1. indium zinc oxide (amorphous, 1 In per 1 Zn), Zn atom (bonded to 4 O; 2.66 Å from the defect) at interstitial H (charge -1; as a hydroxyl; nearest metals Zn at 2.5 Å, Zn at 2.6 Å, Zn at 2.7 Å, In at 2.9 Å and Zn at 3.2 Å): LAK on r²SCAN geometries (remark: such values missed their lab check; a learned potential made the glass; it may ionize in a larger cell; metals trap two of the electrons, and in HSE06 such forms are almost never as stable as charge +1; the sign means little, as η is near 1) ⁶⁷Zn quadrupole coupling constant (C_Q) 14.8 MHz
2. Al(C2H5)2(CH3O)(ads) → Al(C2H5)(CH3O)(ads) + C2H5(ads) on Al-terminated ZrAl3-type ZrAl3(110): rev-vdW-DF2 length of the breaking Al-C bond in the transition state 2.27 angstrom, ν_imag of the transition state (magnitude, slab frozen) 110 1/cm, net Bader charge on the adsorbate in the activated complex -0.98 e, ZPE correction to the forward barrier -0.01 eV
3. CH3CH(CH3)NCHCHNC(CH2)CH3–NiSi(010) adsorption system (nickel/silicon surface termination, Miller indices in the b < a < c setting): rev-vdW-DF2 (remark: this method missed its lab check) adsorption energy E_ads (negative = bound) -4.18 eV, reaction energy to form it from the gases CH4, NH3 and H2 5.44 eV
4. HCO adsorbed on Mo(110) already carrying 3.6 PF3 adsorbates per square nanometre, A = 1.12 nm²: r²SCAN+rVV10//rev-vdW-DF2 (remark: the same calculation in rev-vdW-DF2 missed its lab check on clean surfaces) reaction energy to form it from the gases CH4, H2O and H2 0.30 eV, E_ads − E_ads(clean surface), positive if weaker 0.06 eV
5. monoclinic hafnium oxide (space group P2_1/c), substitutional Sc impurity at the Hf site neighboring a substitutional N impurity at the O site, charge -1, spin 1/2, on the O site with 4 Hf at a mean 2.20 Å, about C1 symmetry, nucleus: O with 2 Hf at 2.04 to 2.10 Å and 1 Sc at 2.07 Å, 2.63 Å from the atom with the most spin, mean of 2 alike: DD-PBE0 on HSE06 geometries (remark: this charge is never the stable one) isotropic hyperfine interaction with the oxygen-17 nucleus -13.8 MHz, A_dip(¹⁷O) (A∥ = A_iso + 2A_dip) -6.41 MHz, spin-up minus spin-down electron count in the atom's Voronoi cell 0.036 electrons
6. monoclinic ZrO2 (space group P21/c), C on O's site next to Sr on Zr's site, charge +1, spin 1/2, on the O site with 3 Zr at a mean 2.09 Å, about C1 symmetry, nucleus: O with 1 C at 1.35 Å, 2 Zr at 2.12 to 2.66 Å and 1 Sr at 2.34 Å, 1.35 Å from the atom with the most spin: PBEsol on HSE06 geometries (remark: this charge is never the stable one) isotropic hyperfine interaction with the oxygen-17 nucleus -6.34 MHz, A_dip(¹⁷O) (A∥ = A_iso + 2A_dip) -17.1 MHz, ¹⁷O quadrupole coupling constant -6.93 MHz, spin-up minus spin-down electron count in the atom's Voronoi cell 0.109 electrons
7. (101) surface of α-cristobalite SiO2 with 4.9 Q³ silanols/nm², band of the O-H stretch of weakly hydrogen-bonded OH bonded to Si (one mode per cell) at the reacting site after the step O-HfI3* + H → O-HfI2* + HI (earlier: HfI4 binds at O-H and loses I as HI), simulation cell of 1.6 nm²: r²SCAN+rVV10 (remark: such values missed their lab check in r2SCAN+rVV10; the product may have lower forms) ω_harm 3552 1/cm, harmonic band position after H → D exchange 2588 1/cm
8. amorphous Si3N4 with 4.3 NH2 and 4.3 NH per nm², reaction N-H* + SiH3(NiPr2) → N-SiH3* + HNiPr2 (first ligand exchange), simulation cell of area 1.16 nm²: RPBE//r²SCAN+rVV10 (remark: not checked against measurements; one patch of a glass that a learned potential made) adsorption energy prior to reaction (negative values indicate binding) 0.49 eV
9. AlN (aluminum nitride), substitutional Cl impurity at the N site, total spin moment of 0 μB in the 0 charge state and 1 μB in the -1 charge state: r2SCAN meta-GGA (remark: such barriers missed their lab check, and real ones can be far lower) classical electron capture barrier at charge 0 from the configuration coordinate diagram 0.09 eV, Marcus activation energy for electron capture by the defect in charge state 0 0.09 eV
10. bare Si(100), with buckled dimers (p(2×2)), band of the Si-Si stretch of Si bonded to three C and Si (mixed with the motion of the slab's own bonds; one mode per cell) at the reacting site after the step SiMe3(NMe2) → SiMe3* + NMe2*, 1.2 nm² cell: r²SCAN+rVV10 (remark: the product may have lower forms) ω_harm 455 1/cm, harmonic band position after H → D exchange 445 1/cm
11. wurtzite GaN (space group P63mc), Be on Ga's site next to In on Ga's site, charge 0, spin 1/2, about C1 symmetry, nucleus: N with 4 Ga at 1.95 to 1.96 Å, 2.98 Å from the atom with the most spin: HSE06 hybrid DFT smallest-magnitude principal value of the ¹⁴N hyperfine tensor 1.57 MHz, intermediate-magnitude principal value of the ¹⁴N hyperfine tensor 1.61 MHz, A(¹⁴N) principal value (largest in magnitude) 9.18 MHz, part of the ¹⁴N hyperfine constant a_iso due to core-electron spin polarization -2.43 MHz
12. interstitial O in amorphous Ga-Zn oxide (Ga:Zn = 1:2), at a site where it rests at charge 0 as a peroxide ion, with O bonded to Zn at 1.97 Å, Zn at 2.04 Å, Zn at 2.20 Å, and O bonded to Zn at 2.01 Å, Ga at 2.20 Å, Zn at 2.50 Å, Fermi level at the conduction band minimum, against ½O2: HISS (remark: a learned potential made the glass; not checked against measurements, and a related check on crystals missed; one site in one model) E^f (q = -2) -2.67 eV